Calculated properties

With r²SCAN, we obtain for Nb2 O6 Ta1 (P42/mnm) a mass per unit volume of 7.19 g/cm³, an E_coh of 7.02 eV per atom and a DOS at the Fermi level of 0.239 per eV per atom.